[r2SCAN meta-GGA] MnFeGe (P-62m), (20-21) surface (remark: perhaps lowered by a distortion): surface energy = 1.48 J/m2